Computed values

Compound	Space group	System	Functional	Remark	Surface energy [J/m²]
Hf5Co4Zn	P4/mmm	(110) surface, 6.7 Å film	HISS	doubtful: it includes the strain energy of another functional's geometry	2.34
(0001)-oriented hexagonal Fe$_3$Pt surface	P6$_3$/mmc, No. 194	6.4 Å film	SevenNet-0 (machine-learned potential)	-	1.30
(101)-oriented tetragonal Nb$_3$B$_2$ surface	P4/mbm, No. 127	7.2 Å film	BEEF-vdW	doubtful: it includes the strain energy of another functional's geometry	3.42
(100)-oriented monoclinic La$_2$AlSi surface	P2$_1$/m, No. 11	17.5 Å film	PET-MAD-S 1.6 (machine-learned potential)	-	1.12
Cd4ZnS5	Imm2	(100) surface, 4.0 Å film	HSE06	-	0.32
(010)-oriented monoclinic Tl$_3$SeF surface	P2$_1$/m, No. 11	6.3 Å film	AM05	doubtful: it includes the strain energy of another functional's geometry	0.18
(10-11)-oriented rhombohedral Ca$_4$Zn$_2$Al surface	R-3m, No. 166	8.7 Å film	LDA	doubtful: it includes the strain energy of another functional's geometry	0.63
(100)-oriented tetragonal Ta$_2$NbSi$_2$ surface	P4/mbm, No. 127	13.4 Å film	r2SCAN+rVV10	doubtful: it includes the strain energy of another functional's geometry	2.84
Sc3Ru2Ir	P-3m1	(10-10) surface, 3.9 Å film	PET-OMat-S (machine-learned potential)	-	1.81
(110)-oriented tetragonal Ti$_5$Mn$_4$Cu surface	P4/mmm, No. 123	4.2 Å film	PBEsol	-	2.42
(110)-oriented tetragonal Ba$_4$CaAg surface	P4/mmm, No. 123	11.6 Å film	WC	doubtful: it includes the strain energy of another functional's geometry	0.54
(11-20)-oriented hexagonal GdCd$_2$ surface	P6/mmm, No. 191	9.8 Å film	PBEsol	-	1.12
(11-20)-oriented trigonal Al$_4$PAs$_3$ surface	P3m1, No. 156	9.9 Å film	PBEsol	-	0.76
(100)-oriented tetragonal AlNbO$_4$ surface	I4$_1$md, No. 109	9.7 Å film	r2SCAN	-	1.08
(100)-oriented orthorhombic RuNiSi surface	Pnma, No. 62	8.2 Å film	HSE06	doubtful: it includes the strain energy of another functional's geometry	2.78
(10-10)-oriented trigonal Pt$_3$Cu$_2$ surface	P-3m1, No. 164	9.4 Å film	HISS	doubtful: it includes the strain energy of another functional's geometry	2.16
(100)-oriented orthorhombic Y$_2$Cu$_2$Ga surface	Immm, No. 71	4.1 Å film	PBEsol	-	1.41
(100)-oriented orthorhombic LaCN$_2$F surface	Cmcm, No. 63	5.8 Å film	r2SCAN+SOC	doubtful: it includes the strain energy of another functional's geometry	0.86
YIrZn	Cmcm	(100) surface, 6.2 Å film	HSE06	doubtful: it includes the strain energy of another functional's geometry	1.43
(010)-oriented monoclinic Tl$_2$ZrSe$_3$ surface	P2$_1$/m, No. 11	8.0 Å film	mBEEF	doubtful: it includes the strain energy of another functional's geometry	0.20
(101)-oriented tetragonal Zr$_5$Ti$_4$Ir$_4$ surface	I4/m, No. 87	4.0 Å film	PBEsol	-	2.06
(110)-oriented orthorhombic ScInZnSe$_3$ surface	Cmcm, No. 63	7.5 Å film	HSE06	-	0.37
TiMoAl2	Imm2	(010) surface, 12.6 Å film	PBEsol	-	2.01
(10-10)-oriented hexagonal Sc$_2$S surface	P6$_3$/mmc, No. 194	14.8 Å film	mBEEF	doubtful: it includes the strain energy of another functional's geometry	1.25